Simulation summary

r²SCAN+rVV10 predicts that Rb2H2Te (space group No. 15) has an energy above hull (E_hull) of 0.0 meV atom⁻¹, a cohesion energy of 2.50 eV atom⁻¹, a mass per unit volume of 3.31 g cm⁻³ and a formation enthalpy with spin-orbit coupling of -0.733 eV atom⁻¹. r²SCAN+rVV10 predicts that Sn2Se3 (space group No. 166) has a calculated E_g^SOC of 0.00 eV.